Computed values

At the the study of a defect (r²SCAN, against HSE06's band edges, with one trapped carrier's self-interaction removed) level, the point defect Hᵢ in ordered Hf₀.₅Ti₀.₅O₂ in C2/c, no. 15 shows a defect's formation energy in mid-gap, under the growth that favours it of 0.44 eV.